Calculated properties

Q: What does r²SCAN+rVV10 give for the band of the Mo-O stretch of O bonded to Mo (mixed with the Si-O stretch of O bonded to Mo and Si; the lower in wavenumber of 2 such; one mode per cell) at the reacting site after the step O-MoOCl3* + H → O-MoOCl2* + HCl (earlier: MoOCl4 binds at O-H and loses Cl as HCl) on α-cristobalite SiO2(101) surface with 4.9 single silanol groups per nm² (in-plane cell area of 1.6 nm²) (remark: not checked against measurements; the product may have lower forms)?
A: The infrared band strength per cell for out-of-plane polarisation is 370 km/mol.